Calculated properties

r2SCAN+rVV10 gives one triplet O2 molecule in amorphous SnO2 (at one cell's lowest site, centred 2.3 Å from the nearest atom of the undisturbed glass, closest contact O to O 2.39 Å, at rest) (remark: a learned potential made the glass; the search can miss sites where the gas takes an electron or reacts) a highest harmonic vibrational wavenumber of the guest in the rigid glass of 1580 1/cm, a 2nd highest harmonic frequency of the guest (host atoms fixed) of 250 1/cm, a 3rd highest guest harmonic frequency in the frozen-host approximation of 230 1/cm, a rigid-host harmonic frequency ω of guest mode 4 (in descending order of frequency) of 200 1/cm, a rigid-host harmonic frequency ω of guest mode 5 (in descending order of frequency) of 150 1/cm and a rigid-host harmonic frequency ω of guest mode 6 (in descending order of frequency) of 120 1/cm. r2SCAN+rVV10 predicts that one CO2 molecule in glassy As2Se3 (at the transition state in the bottleneck of one simulation cell, centered 1.46 Å from the nearest atom of the unperturbed glass, shortest contact C···Se 2.87 Å) (remark: a learned potential made the glass; a lower path may be missing; the top is approximate, as no saddle converged) has a highest harmonic vibrational wavenumber of the guest in the rigid glass of 2360 1/cm, a 2nd highest harmonic frequency of the guest (host atoms fixed) of 1330 1/cm, a 3rd highest guest harmonic frequency in the frozen-host approximation of 600 1/cm, a rigid-host harmonic frequency ω of guest mode 4 (in descending order of frequency) of 470 1/cm, a rigid-host harmonic frequency ω of guest mode 5 (in descending order of frequency) of 200 1/cm and a rigid-host harmonic frequency ω of guest mode 6 (in descending order of frequency) of 170 1/cm.